Simulation summary

Compound & Functional & Remark & ΔE of reaction with adsorbates at infinite separation [eV] \\
\hline
CHCC* dissociating to CH* + C2* on Al/Cu-terminated η2 CuAl(001) in the b < c < a axis convention & optB88-vdW//rev-vdW-DF2 & not checked against measurements & 0.52 \\
dissociation of adsorbed CCCHCHO into adsorbed CHCHCC and O on Ir(100) & r2SCAN+rVV10//rev-vdW-DF2 & not checked against measurements & -0.33 \\